Computed values

## Si28B6P4O75 model of BPSG with three B and two P for every 14 Si, reaction B-O + H2S → B-SH + H-O of one molecule with one B-O bond, prior to reaction, with the molecule alongside one representative 1.35 Å bond between the attacked B, bound to 3 O, and the leaving O, bridging 1 B and 1 Si at 142°
r2SCAN+rVV10 results
remark: the glass is a bond-switching model
B···O separation of the attacked centre and the leaving atom: 1.35 Å
separation between the B under attack and the incoming molecule's S: 4.31 Å
distance between the attacking molecule's sulfur and the transferring hydrogen: 1.34 Å
r(leaving O···transferred H): 4.65 Å